First-principles data

Q: What does DFT-PBEsol give for PtGe in #129?
A: The e-ph resistivity at 300 K (I ∥ ab) is 11.49 μΩ·cm, the 300 K lattice-scattering resistivity along c is 10.54 μΩ·cm, the electron-phonon coupling constant λ is 0.202 and the mean free path of electrons at 300 K is 20.14 nm.

Task: estimate the DFT (r2SCAN) result for Ba4SbICl4 in Cm.
Answer: average distance from I to its 3 nearest neighbors 3.632 Å and average distance from Cl to its 3 nearest neighbors 3.174 Å